Computed values

PET-OMAD-S (machine-learned potential) predicts that Ga2SbBi (space group P-4m2, No. 115) has an elastic stiffness constant C44 of 28.29 GPa, a Poisson's ratio from the Hill-averaged bulk and shear moduli of 0.292, a longitudinal wave velocity of the polycrystalline aggregate of 3.297 km/s, a transverse sound velocity vt of the polycrystalline aggregate of 1.787 km/s and an elastic-constant Debye temperature TD of 191.0 K.
PET-OMat-S+D3(BJ) (machine-learned potential) gives MgScNS (space group P4/mmm) an elastic stiffness constant C44 of 75.70 GPa, a Poisson's ratio from the Hill-averaged bulk and shear moduli of 0.201, a longitudinal wave velocity of the polycrystalline aggregate of 8.657 km/s, a transverse sound velocity vt of the polycrystalline aggregate of 5.298 km/s and an elastic-constant Debye temperature TD of 721.5 K.
PET-MAD-S 1.6 (machine-learned potential) predicts that CGe7 (space group P3m1) has an elastic stiffness constant C44 of 41.79 GPa, a Poisson's ratio from the Hill-averaged bulk and shear moduli of 0.243, an estimated Vickers hardness (empirical correlation) of 7.205 GPa, a longitudinal wave velocity of the polycrystalline aggregate of 5.114 km/s, a transverse sound velocity vt of the polycrystalline aggregate of 2.978 km/s and an elastic-constant Debye temperature TD of 361.9 K.
DFT-PBEsol predicts that Hf2Ni2AlSb (space group I-42d, No. 122) has an elastic stiffness constant C44 of 79.90 GPa, a Poisson's ratio from the Hill-averaged bulk and shear moduli of 0.250, a longitudinal wave velocity of the polycrystalline aggregate of 5.081 km/s, a transverse sound velocity vt of the polycrystalline aggregate of 2.934 km/s and an elastic-constant Debye temperature TD of 373.1 K.
PET-OMAD-S (machine-learned potential) predicts that PdCuSb2 (space group P-3m1, No. 164) has an elastic stiffness constant C44 of 35.08 GPa, a Poisson's ratio from the Hill-averaged bulk and shear moduli of 0.361, a longitudinal wave velocity of the polycrystalline aggregate of 3.934 km/s, a transverse sound velocity vt of the polycrystalline aggregate of 1.835 km/s and an elastic-constant Debye temperature TD of 228.4 K.
PET-OMAD-S (machine-learned potential) predicts that Ta2WMoN4 (space group P3m1, No. 156) has an elastic stiffness constant C44 of 229.1 GPa, a Poisson's ratio from the Hill-averaged bulk and shear moduli of 0.244, a longitudinal wave velocity of the polycrystalline aggregate of 6.639 km/s, a transverse sound velocity vt of the polycrystalline aggregate of 3.863 km/s and an elastic-constant Debye temperature TD of 587.2 K.
DFT-PBEsol gives GaAlPBi (space group P-4m2, No. 115) an elastic stiffness constant C44 of 35.80 GPa, a Poisson's ratio from the Hill-averaged bulk and shear moduli of 0.283, a longitudinal wave velocity of the polycrystalline aggregate of 4.210 km/s, a transverse sound velocity vt of the polycrystalline aggregate of 2.317 km/s and an elastic-constant Debye temperature TD of 261.4 K.
DFT-PBEsol predicts that Ga7NP3As3 (space group R3m, No. 160) has an elastic stiffness constant C44 of 41.39 GPa, a Poisson's ratio from the Hill-averaged bulk and shear moduli of 0.279, an estimated Vickers hardness (empirical correlation) of 6.376 GPa, a longitudinal wave velocity of the polycrystalline aggregate of 5.312 km/s, a transverse sound velocity vt of the polycrystalline aggregate of 2.939 km/s and an elastic-constant Debye temperature TD of 359.8 K.
optPBE-vdW gives In2TeSe (space group P-6m2, No. 187) an elastic stiffness constant C44 of 6.54 GPa and a Poisson's ratio from the Hill-averaged bulk and shear moduli of 0.272.
EAM (force field) predicts that FePd2Cu (space group P4/mmm, No. 123) has an elastic stiffness constant C44 of 76.76 GPa, a Poisson's ratio from the Hill-averaged bulk and shear moduli of 0.369, a longitudinal wave velocity of the polycrystalline aggregate of 4.706 km/s, a transverse sound velocity vt of the polycrystalline aggregate of 2.145 km/s and an elastic-constant Debye temperature TD of 303.0 K.
MACE-MPA-0 (machine-learned potential) predicts that Sc3CoAl3Ge2 (space group P-62m, No. 189) has an elastic stiffness constant C44 of 89.07 GPa, a Poisson's ratio from the Hill-averaged bulk and shear moduli of 0.244, a longitudinal wave velocity of the polycrystalline aggregate of 6.596 km/s, a transverse sound velocity vt of the polycrystalline aggregate of 3.837 km/s and an elastic-constant Debye temperature TD of 494.6 K.
PET-OMAD-S (machine-learned potential) gives MgBe2As2 (space group P-3m1, No. 164) an elastic stiffness constant C44 of 27.69 GPa, a Poisson's ratio from the Hill-averaged bulk and shear moduli of 0.281, a longitudinal wave velocity of the polycrystalline aggregate of 5.686 km/s, a transverse sound velocity vt of the polycrystalline aggregate of 3.140 km/s and an elastic-constant Debye temperature TD of 415.8 K.
MACE-MPA-0 (machine-learned potential) predicts that TaW2Mo2C5 (space group P3m1, No. 156) has an elastic stiffness constant C44 of 128.3 GPa, a Poisson's ratio from the Hill-averaged bulk and shear moduli of 0.318, a longitudinal wave velocity of the polycrystalline aggregate of 7.056 km/s, a transverse sound velocity vt of the polycrystalline aggregate of 3.643 km/s and an elastic-constant Debye temperature TD of 554.0 K.
MACE-MPA-0 (machine-learned potential) predicts that BeZnSnSiAs4 (space group I-4, No. 82) has an elastic stiffness constant C44 of 38.95 GPa, a Poisson's ratio from the Hill-averaged bulk and shear moduli of 0.299, a longitudinal wave velocity of the polycrystalline aggregate of 4.814 km/s, a transverse sound velocity vt of the polycrystalline aggregate of 2.577 km/s and an elastic-constant Debye temperature TD of 302.7 K.
PET-OMAD-S (machine-learned potential) gives YPt2Zn (space group I4/mmm, No. 139) an elastic stiffness constant C44 of 49.79 GPa and a Poisson's ratio from the Hill-averaged bulk and shear moduli of 0.380.
PET-OMAD-S (machine-learned potential) gives LiMg2NTe (space group P4/mmm, No. 123) an elastic stiffness constant C44 of 55.49 GPa, a Poisson's ratio from the Hill-averaged bulk and shear moduli of 0.199, a longitudinal wave velocity of the polycrystalline aggregate of 5.826 km/s, a transverse sound velocity vt of the polycrystalline aggregate of 3.571 km/s and an elastic-constant Debye temperature TD of 468.3 K.